{"formula": "Ca-Cu-Zn compound Ca2Cu15Zn2", "sg": "R-3m", "xc": "r2SCAN meta-GGA", "average volume per atom [Å^3/atom]": 13.8}
{"formula": "iron cobalt germanide (Fe2Co3Ge)", "sg": "P-3m1", "xc": "r2SCAN meta-GGA", "average volume per atom [Å^3/atom]": 11.6}